Compound	Symmetry	System	Functional	Lattice thermal conductivity within one 100 nm grain (a) [W/(m K)]	Lattice thermal conductivity within one 100 nm grain (b) [W/(m K)]	Lattice thermal conductivity within one 100 nm grain (c) [W/(m K)]
BaSrSi	No. 62	T/K = 300	r2SCAN meta-GGA	0.87	1.1	0.96
P2S7	No. 2	T/K = 300	r2SCAN+rVV10	0.91	1.1	1.3
calcium metavanadate	No. 12	T/K = 300	r2SCAN meta-GGA	1.8	6.0	2.7
MgVO2	No. 166	T/K = 600	r2SCAN+U	10	10	8.9
Mg2B24C	P-4n2	at 300 K	r2SCAN meta-GGA	6.1	6.1	10
SrW2O6	No. 12	T/K = 600	r2SCAN+U	2.3	2.6	1.3
Ir2S3	R-3c	at 300 K	r2SCAN meta-GGA	14	14	13
YZnSbO	No. 129	T/K = 600	r2SCAN meta-GGA	1.6	1.6	0.59
La2Mn2O3Se2	I4/mmm	at 300 K	r2SCAN meta-GGA	2.9	2.9	0.67
Ba3HfZr2O9	No. 164	T/K = 600	r2SCAN meta-GGA	2.3	2.3	2.2
SnMoO4	No. 109	T/K = 600	r2SCAN meta-GGA	7.6	7.6	9.5
W3MoSe6S2	No. 156	T/K = 300	r2SCAN+rVV10	26	26	0.35